According to r2SCAN with HSE06 band edges, hydrogen incorporated on the oxygen sublattice (H_{O}) in PbZrO3 (space group No. 55) (Wyckoff 4g, CN = 2 (Zr) + 1 (Pb), ⟨d⟩ = 2.21 Å, μ = μ(pure element) for each species) (remark: not checked against measurements) has a ΔHf (EF = E_VBM + Eg/2) of 3.66 eV and a favored charge state for the Fermi level at the gap center of 1 e.